When the point defect S(P) (4-fold site) in rubidium zinc phosphide RbZn4P3 (R-3m, No. 166) (1 in 12) is calculated with r2SCAN meta-GGA, the energy of substitution is -0.61 eV. We ran DFT (PBEsol) on Be2SnGeP4 (I-4, No. 82) and found that its incompressibility is 84 GPa. When a (100)-oriented surface of hafnium nickel germanide Hf3NiGe2 (Pnma, No. 62) (15.9 Å film) is calculated with HSE06 hybrid DFT, the calculated electronic band gap is 0.00 eV. When a (001)-oriented surface of Pt3Sn2 intermetallic (Pnma, No. 62) (8.8 Å film) is calculated with N12 (remark: doubtful: it includes the strain energy of another functional's geometry), the γ_surf is 0.88 J/m^2. We ran DFT-LDA on Se substituting for P (site 5 of 7) in Ga2Al5P7 (R3m) (1 in 21) (remark: doubtful: it includes the strain energy of another functional's geometry) and found that its energy of substitution is 0.56 eV. When the (0001) surface of Ti2Pd2Sn (R-3m) (9.5 Å film) is calculated with DFT (PBEsol), the DOS within ~0.2 eV of E_F is 0.809 states/eV per atom and the maximum site-projected spin moment is 0.000 μB. We ran DFT (PBEsol) on the potassium manganese selenide K2MnSe2 (Ibam, No. 72) (remark: not the ground state) and found that its calculated widest DOS gap near the Fermi level E_F is 0.789 eV and its calculated energy separation between the highest filled and lowest empty states is 0.789 eV. In experiments on ZnTe (F-43m), the surface energy is 0.56 J/m² ((110) face, fracture energy, fracture experiments). When a (11-20)-oriented surface of zinc telluride ZnTe (P6422, No. 181) (7.1 Å film) is calculated with DFT (PBEsol), the γ_surf is 0.36 J/m^2. We ran r2SCAN+D4 on a free-standing 2D crystal of LaAt3 (Cmcm, No. 63) (2 layers) and found that its ionization potential (IP) is 5.66 eV. When La4PSe2S (I4/mmm, No. 139) is calculated with HSE06 hybrid DFT, the Debye temperature (elastic) is 299.5 K. We ran r2SCAN+SOC on the neutral point defect V(Zr) (site 4 of 4) in hafnium zirconium nitride HfZr5N3 (Cmmm, No. 65) (36-atom cell, from the pure elements) (remark: doubtful: it includes the strain energy of another functional's geometry) and found that its ΔE_f is 4.08 eV. We ran HSE06 hybrid DFT on CdHg3Zn6S10 (Pm) and found that its calculated electronic band gap is 1.79 eV.